Simulation summary

compound & space group & system & method & result \\
\hline
Tl$_2$Cu$_2$ThSe$_4$ & C2/m, monoclinic & - & r2SCAN+rVV10 & energy above the ground-state hull 4 meV/atom; atomization energy per atom 4.26 eV atom⁻¹; density ρ 7.89 g/cc; formation energy with SOC -0.882 eV atom⁻¹ \\
Ti$_3$CoC & Cmcm, orthorhombic & - & r2SCAN & enthalpy of formation -0.53 eV atom⁻¹ \\
Zn$_4$B$_6$O$_{12}$Se & I-43m, cubic & - & r2SCAN shifted to the HSE06 gap & refractive index n (λ → ∞) 1.79; electronic dielectric constant 3.22; refractive index at 589 nm 1.81; Abbe value 56; direct-transition absorption onset at α = 1 × 10⁴ cm⁻¹ 6.21 eV; computed energy difference ΔE (absorption onset minus band gap) 0.01 eV \\
RbLiNp2S4 & Cmcm & - & r2SCAN & m$_h$* along a 1.2 m_0; hole effective mass along [010] 23 m_0 \\
CoNiPd2As2 & Ibam & - & r2SCAN & unscreened plasma frequency 3.80 eV; RMS Fermi velocity 4.49 ×10⁵ m/s; figure of merit ρ$_{0λ}$ 16.4 ×10⁻¹⁶ Ω m²; plasma frequency along the direction where it is lowest 2.42 eV; maximum plasma energy ħω_p 4.33 eV; best-axis ρλ 13.1 ×10⁻¹⁶ Ω m² \\
NdS & Fm-3m & - & r2SCAN & unscreened intraband plasma energy 6.69 eV; lowest plasmon excitation energy 2.86 eV; width of the transparency window above the plasmon 1.14 eV; plasmonic figure of merit −ε′/ε″ at 633 nm 5.1; solar absorptance at zero transmittance 21 %; visible light transmittance of a 10 nm film 82 % \\
GdOsIrSi$_2$ & I-4m2, tetragonal & Mössbauer hyperfine parameters of 189Os & r2SCAN & Os isomer shift relative to a ¹⁸⁹Ir source 0.24 mm/s \\
Hg$_2$SeAt & C2, monoclinic & - & r2SCAN+rVV10 & main component V$_{zz}$ of the EFG tensor at Se -15.2 ×10²¹ V/m²; electric field gradient asymmetry η at the selenium nucleus 0.82; main component V$_{zz}$ of the EFG tensor at At 95.9 ×10²¹ V/m²; electric field gradient asymmetry η at the astatine nucleus 0.26 \\